In4Se3S [P-3m1, no. 164], neutral S monovacancy, 48-atom cell, from the pure elements
functional: HSE06+D3(BJ)
remark: doubtful: it includes the strain energy of another functional's geometry
formation energy: 3.2 eV

chromium gallium hafnium selenide Cr3GaHfSe8 [R3m, no. 160], neutral Se monovacancy (next to 3 Cr), 26-atom cell, from the pure elements
functional: r²SCAN
formation energy: 2.4 eV

Y3Rh2AgIn3 [P31m], neutral In vacancy, 27-atom cell, from the pure elements
functional: N12
remark: doubtful: it includes the strain energy of another functional's geometry
formation energy: 1.3 eV

NaC2O2 [P21/c], neutral O vacancy (3-fold site), 40-atom cell, from the pure elements
functional: SCAN+rVV10
remark: doubtful: it includes the strain energy of another functional's geometry
formation energy: 4.5 eV

Ga3AlP2As2 [Fmm2], neutral As vacancy, 32-atom cell, from the pure elements
functional: rMS-RPBEl
remark: doubtful: it includes the strain energy of another functional's geometry
formation energy: 3.3 eV

Pt5AuZn2 [Pbam], neutral Zn-on-Pt antisite (site 3 of 3), 32-atom cell, from the pure elements
functional: GGA-PBEsol
formation energy: -0.7 eV

hafnium zirconium nitride Hf7ZrN8 [P-1, no. 2], neutral Hf monovacancy (site 4 of 4), 32-atom cell, from the pure elements
functional: r²SCAN+D3(BJ)-ATM
remark: doubtful: it includes the strain energy of another functional's geometry
formation energy: 1.6 eV

Y2NCl3 [Pbcn], neutral Cl vacancy (3-fold site), 24-atom cell, from the pure elements
functional: PET-OMat-S (machine-learned potential)
formation energy: 3.8 eV